Computed values

- initially bare monoclinic ZrO2 (-111) surface after exchanging 1.5 O nm⁻² for 2 F apiece, removal of one surface atom as ZrF4(g), surface area of 1.33 nm² per cell: rev-vdW-DF2//r²SCAN+rVV10 (remark: not checked against measurements; an upper bound) energy required for removal at the least strongly held site found, any ligands being taken from the surface 6.83 eV
- I-adsorbed NiSi(010) (3.5 atoms/nm² on the bare surface, Pnma setting with b shortest), removal of one surface atom as Ni(g), surface area of 1.13 nm² per cell: rev-vdW-DF2//r²SCAN+rVV10 (remark: not checked against measurements; a rebuilt layer, which a real surface needn't reach; an upper bound; the starting surface has a lower form) energy required for removal at the least strongly held site found, any ligands being taken from the surface 5.75 eV
- originally bare (0001) face of alpha-Al2O3 after uptake of 2.9 HF molecules per square nanometer, removal of one surface atom as H2O(g), surface area of 1.37 nm² per cell: rev-vdW-DF2//r²SCAN+rVV10 (remark: not checked against measurements; an upper bound) energy required for removal at the least strongly held site found, any ligands being taken from the surface 2.38 eV
- Si0.5Ge0.5(100)-(2×1) with one Cl per dimer atom, after substituting F for 4.9 Cl per nm², removal of one surface atom as SiF3(g), surface area of 1.23 nm² per cell: HSE06//r²SCAN+rVV10 (remark: not checked against measurements; a rebuilt layer, which a real surface needn't reach; an upper bound; one random arrangement of the alloy) energy required for removal at the least strongly held site found, any ligands being taken from the surface 2.44 eV